Ta3NbP4 (C2) | GGA-PBEsol | formation energy -1.05 eV per atom
tungsten mononitride (P63mc, No. 186), neutral Vac_W center, 36-atom cell, N-rich | PET-MAD-S 1.6 (machine-learned potential) | formation energy 0.76 eV